Calculated properties

Calculations on the (10-11) surface of PtCu6 (R-3) (12.9 Å film) with DFT-PBEsol yield a γ_surf of 1.9 J m-2. Calculations on the (110) face of tetragonal RhPd8 (No. 139) (17.4 Å thin film) with r2SCAN+SOC (remark: doubtful: it includes the strain energy of another functional's geometry) yield a γ_surf of 1.7 J m-2. With r2SCAN+rVV10, we obtain for the (11-20) surface of ZnMoN2 (P63/mmc) (5.8 Å film) a γ_surf of 3.0 J m-2. Calculations on the (11-20) face of trigonal BaZn2Sb2 (No. 164) (6.8 Å thin film) with MACE-MPA-0 (machine-learned potential) yield a γ_surf of 0.4 J m-2. Calculations on the (001) face of triclinic Ag5In4 (No. 2) (8.8 Å thin film) with DFT-r2SCAN yield a γ_surf of 0.7 J m-2. With DFT-HSE06, we obtain for the (001) surface of CaMgAuAl (C2/m) (7.6 Å film) (remark: doubtful: it includes the strain energy of another functional's geometry) a γ_surf of 0.9 J m-2. With MS1, we obtain for the (010) surface of AgBi2Se3Cl (P21/m) (8.2 Å film) (remark: doubtful: it includes the strain energy of another functional's geometry) a γ_surf of 0.2 J m-2. With SevenNet-l3i5 (machine-learned potential), we obtain for the (110) surface of fergusonite LaNbO4 (C2/c) (9.8 Å film) (remark: doubtful) a γ_surf of 0.8 J m-2. Calculations on the (110) face of monoclinic Ca3Pd4Bi2 (No. 12) (8.4 Å thin film) with DFT-PBEsol yield a γ_surf of 0.9 J m-2. With DFT-PBEsol, we obtain for the (11-20) face of rhombohedral Co3Pt3Ni (No. 160) (4.0 Å thin film) a γ_surf of 2.4 J m-2. Calculations on the (101) face of tetragonal Sr2SbBr (No. 141) (11.6 Å thin film) with DFT-r2SCAN yield a γ_surf of 0.4 J m-2. Calculations on the (100) surface of ZrTi4Ir (C2/m) (4.0 Å film) with PET-OMat-S (machine-learned potential) yield a γ_surf of 2.0 J m-2. Calculations on the (100) surface of ZrAgAl (I4mm) (10.6 Å film) with optPBE-vdW (remark: doubtful: it includes the strain energy of another functional's geometry) yield a γ_surf of 1.7 J m-2. Calculations on the (010) surface of Ag2Al (Cm) (4.4 Å film) with EAM (force field) yield a γ_surf of 1.2 J m-2. Calculations on the (010) surface of SrAu2Sn2 (P21/m) (9.2 Å film) with r2SCAN+SOC (remark: doubtful: it includes the strain energy of another functional's geometry) yield a γ_surf of 0.7 J m-2. Calculations on the (100) face of tetragonal PdCuAsO (No. 129) (5.8 Å thin film) with MACE-MPA-0 (machine-learned potential) yield a γ_surf of 0.5 J m-2. With DFT (LDA), we obtain for the (101) face of tetragonal RhPdBi4 (No. 123) (7.7 Å thin film) (remark: doubtful: it includes the strain energy of another functional's geometry) a γ_surf of 0.8 J m-2. Calculations on the (100) face of orthorhombic Pt2Cu (No. 63) (5.6 Å thin film) with DFT-PBEsol yield a γ_surf of 2.2 J m-2. With PET-OMAD-S (machine-learned potential), we obtain for the (010) surface of Cd2Hg2STe3 (Cm) (9.0 Å film) a γ_surf of 0.2 J m-2. With r2SCAN+SOC, we obtain for the (11-20) face of hexagonal ditantalum nitride (No. 162) (7.9 Å thin film) (remark: doubtful: it includes the strain energy of another functional's geometry) a γ_surf of 3.4 J m-2. With CHGNet 0.3.0 (machine-learned potential), we obtain for the (11-20) surface of HfN (P63/mmc) (7.9 Å film) a γ_surf of 1.1 J m-2. With DFT-PBEsol, we obtain for the (110) face of tetragonal Co2NiCu2 (No. 107) (6.9 Å thin film) a γ_surf of 2.4 J m-2. Calculations on the (001) face of orthorhombic Pd4Ag (No. 71) (20.8 Å thin film) with N12 (remark: doubtful: it includes the strain energy of another functional's geometry) yield a γ_surf of 1.8 J m-2. Calculations on the (10-10) face of hexagonal MnCoGe (No. 194) (13.9 Å thin film) with DFT-r2SCAN (remark: doubtful) yield a γ_surf of 1.8 J m-2. Calculations on the (001) face of tetragonal ordered Ta0.5Nb0.5C (No. 141) (8.9 Å thin film) with r2SCAN+SOC (remark: doubtful: it includes the strain energy of another functional's geometry) yield a γ_surf of 1.6 J m-2. With DFT-r2SCAN, we obtain for the (010) face of monoclinic Ag2CdSiS3Se (No. 8) (7.8 Å thin film) a γ_surf of 0.4 J m-2. With DFT-HSE06, we obtain for the (100) surface of La4SnSe3 (I4/mmm) (9.2 Å film) (remark: doubtful: it includes the strain energy of another functional's geometry) a γ_surf of 0.5 J m-2. Calculations on the (110) face of tetragonal Hf2VPt (No. 123) (4.6 Å thin film) with MACE-MPA-0 (machine-learned potential) yield a γ_surf of 1.6 J m-2. Calculations on the (11-20) face of rhombohedral Co2AgCu (No. 166) (7.7 Å thin film) with PET-OMat-S (machine-learned potential) yield a γ_surf of 1.3 J m-2. With DFT-HSE06, we obtain for the (010) face of monoclinic Ag5Cu (No. 8) (8.5 Å thin film) (remark: doubtful: it includes the strain energy of another functional's geometry) a γ_surf of 0.9 J m-2. With r2SCAN+rVV10, we obtain for the (110) face of monoclinic TaNi5 (No. 12) (12.8 Å thin film) a γ_surf of 3.1 J m-2. Calculations on the (11-20) face of rhombohedral Ag3Cu (No. 166) (4.2 Å thin film) with MACE-MPA-0 (machine-learned potential) yield a γ_surf of 0.9 J m-2.